DFT results

Calculations on LiMgAgSn (F4̄3m, No. 216) with r²SCAN yield an average DOS within approximately ±0.2 eV of the Fermi level of 0.163 states/eV per atom and a mean Fermi speed of 9.002 10⁵ m/s.

Calculations on TaMoCN (P3m1, No. 156) with AM05 yield an average DOS within approximately ±0.2 eV of the Fermi level of 0.259 states/eV per atom and a mean Fermi speed of 3.739 10⁵ m/s.

Calculations on InAl₂P₂Sb (P3m1, No. 156) with GGA-PBEsol yield an average DOS within approximately ±0.2 eV of the Fermi level of 0.156 states/eV per atom, a Voigt–Reuss–Hill shear modulus of 25.87 GPa, a polycrystalline Young's modulus (Hill) of 68.17 GPa, an elastic stiffness coefficient c11 of 95.56 GPa, an elastic stiffness coefficient c12 of 41.90 GPa and an elastic stiffness coefficient c13 of 40.82 GPa.

With LDA, we obtain for Heusler TiCu₂Al (under 16 GPa pressure) an average DOS within approximately ±0.2 eV of the Fermi level of 0.389 states/eV per atom and a mean Fermi speed of 5.215 10⁵ m/s.

With LDA, we obtain for β-PdCu (+3% equibiaxial strain in (110)) (remark: doubtful) an average DOS within approximately ±0.2 eV of the Fermi level of 0.669 states/eV per atom.

With WC, we obtain for OsO2 (P42/mnm) an average DOS within approximately ±0.2 eV of the Fermi level of 0.467 states/eV per atom.

Calculations on A15 Nb3Sn (Pm-3n) with LAK yield an average DOS within approximately ±0.2 eV of the Fermi level of 1.297 states/eV per atom.

With GGA-PBE, we obtain for Mo₂CSi (P6̄m2, No. 187) an average DOS within approximately ±0.2 eV of the Fermi level of 0.395 states/eV per atom and a mean Fermi speed of 4.115 10⁵ m/s.